| formula | system | theory | remark | QCC C_Q for In-115 [MHz] |
|---|---|---|---|---|
| amorphous InGaZnO4 of low density (5.24 g/cm³) | In atom (bonded to 5 O; 2.12 Å from the defect) at an O vacancy (charge +2; the missing O was bonded to 2 In and 1 Zn; nearest metals In at 2.0 Å, In at 2.1 Å, Zn at 2.3 Å, Ga at 3.1 Å and Zn at 3.2 Å) | LAK on r2SCAN geometries | such values missed their lab check, which had only other elements; a learned potential made the glass; includes a lasting rearrangement of the glass | 240 |